Computed values

Task: estimate the DFT-PBEsol result for the point defect Bi(Si) in alpha-cristobalite SiO2 in P4_12_12 (1 of 8 replaced) (remark: doubtful).
Answer: volume change per atom 7.789 %

Q: What does DFT-HSE06 give for the beta-Cu2HgI4 (101) surface (film thickness 11.1 Å)?
A: The ionisation energy is 6.19 eV.

Task: estimate the DFT-PBE result for Ge substituting for As (10-fold site) in CoAgAs4 in R-3m (6.25% Ge).
Answer: DOS near EF (about ±0.4 eV) 0.474 states/eV per atom

Task: estimate the r2SCAN+D3(BJ) result for an isolated sheet of InSbSe3 in R3m (N = 2 layers).
Answer: cleavage energy Ecl 0.34 J m-2

Task: estimate the rev-vdW-DF2 result for the (11-20) surface of HfTiSi2C4 in P3m1 (8.1 Å film).
Answer: EA 3.15 eV

Task: estimate the SevenNet-l3i5 (machine-learned potential) result for the HfSe (11-20) surface in P-6m2 (film thickness 5.2 Å).
Answer: surface energy per unit area 0.96 J m-2

Q: What does PBE+D3(BJ) give for the point defect Re(Mo) in ordered W0.5Mo0.5S2 in P-6m2 (1 of 4 replaced)?
A: The substitution energy E_sub is 1.91 eV.

Task: estimate the DFT-PBE result for ZrSnGeSiO8 in P-1.
Answer: calculated band gap Eg 1.74 eV